DFT results

We ran r2SCAN on La7In (Fm-3m) and found that its CIE L* is 89, its a* (CIELAB colour) is -3, its CIE b* is 4 and its C* is 5.
When CsInUBr6 (P-31c, no. 163) is calculated with r2SCAN+U shifted to the HSE06 gap, the long-wavelength limit of the optical refractive index n∞ is 1.77, the high-frequency dielectric constant ε∞ is 3.13, the refractive index at a wavelength of 589 nm is 1.84, the birefringence in the long-wavelength limit is 0.067, the birefringence at 589 nm is 0.102 and the direct absorption onset at α = 1 μm⁻¹ is 2.58 eV.
When Cu2HgGeTe2Se2 (C2) is calculated with r2SCAN+rVV10, the CIE L* is 63, the a* (CIELAB colour) is 0.00, the CIE b* is -1 and the C* is 1.
When Sr2Pd4AgGa3 (P-4m2, no. 115) is calculated with r2SCAN, the calculated energy gap is 0.0 eV.